[DFT-PBE] HgCdC2O6 [R-3]: conduction-band effective mass = 0.60 mₑ
[DFT-PBEsol] SrNiOTe [Cmcm]: density of states within about 0.2 eV of the Fermi energy = 0.374 states/eV per atom